DFT results

With DFT (LDA), we obtain for CuRu2Ti3 (P-3m1) (in the unit cell of Ti3Co2Cu) a density of states within about 0.2 eV of the Fermi energy of 0.582 states/eV per atom.
Calculations on Pt3SnS8 (P-3m1) with r2SCAN+D3(BJ) yield an average volume per atom of 20 A^3/atom.
With B1WC, we obtain for C13H6F3I2N (P212121) a calculated lowest direct bandgap of 3.437 eV.
With MS0, we obtain for GaAlPd5Ag (I4mm) a calculated E_g of 0.0 eV.